Calculated properties

Cu2Al3 (P-3m1, No. 164), substrate-free layer, 1.23 nm thick, parallel to the (11-20) plane, number of atomic layers N = 6 / r²SCAN / relaxed interlayer spacing d_1,2 (layers numbered from the top) 2.084 Å / relaxed interlayer spacing d_2,3 (layers numbered from the top) 2.084 Å / relaxed interlayer spacing d_3,4 (layers numbered from the top) 2.080 Å